Simulation summary

V2FeNiSn2 (I-42d, tetragonal) by HISS => calculated E_gap 0.8 eV